Simulation summary

Compound, Symmetry, Case, Method, net spin moment [μB/atom]
Au2Ni3(10-11) slab, R-3m, 9.4-Å-thick slab, GGA-PBEsol, 0.33
Ni2Fe3(10-11) slab, R-3m, 9.9-Å-thick slab, WC, 1.91